Calculated properties

rhombohedral Ag3NbSe3Te (R3m) by HSE → calculated minimum direct band gap 2.459 eV
tetragonal Ir2RhV (P4/mmm) by DFT-LDA → average DOS within approximately ±0.2 eV of the Fermi level 0.541 states/eV per atom, mean carrier speed at the Fermi energy 4.939 10⁵ m/s
CdO (Fm-3m), -0.8% uniaxial strain along [001] by GGA-PBEsol → average DOS within approximately ±0.2 eV of the Fermi level 0.211 states/eV per atom, mean carrier speed at the Fermi energy 2.304 10⁵ m/s, strain energy per atom 0.362 meV/atom, uniaxial stress (tension positive) -1.135 GPa
trigonal Cd2SeTe (P3m1) by SG4 → volume 31 A^3/atom
orthorhombic AuSiSr2 (Amm2) by MACE-MPA-0 (machine-learned potential) → volume 30 A^3/atom
monoclinic divanadium pentasulfide (C2/c), in the unit cell of Ta2S5 by r²SCAN+D3(BJ) → average DOS within approximately ±0.4 eV of the Fermi level 0.394 states/eV per atom
tetragonal CdS4SeZn4 (I-4m2) by MS2 → calculated energy gap 1.9 eV
cubic AlLi2Pt (F-43m) by r²SCAN+SOC → average DOS within approximately ±0.2 eV of the Fermi level 0.315 states/eV per atom, mean carrier speed at the Fermi energy 8.856 10⁵ m/s